First-principles data

We ran harmonic transition-state theory on RPBE//rev-vdW-DF2 on the reaction Ir(cyclo[CH2CHCHCHCHCH])(EtCp)* → Ir(EtCp)* + cyclo[CH2CHCHCHCHCH]* on Ir(111) and found that its log10 of the forward rate constant in s⁻¹ at 200 °C is 7.1, its log10 of the forward rate constant in s⁻¹ at 300 °C is 8.1, its log10 of the forward rate constant in s⁻¹ at 400 °C is 8.8 and its lg(k_rev/s⁻¹) at 300 °C, site-normalised, unit coverages is -3.6.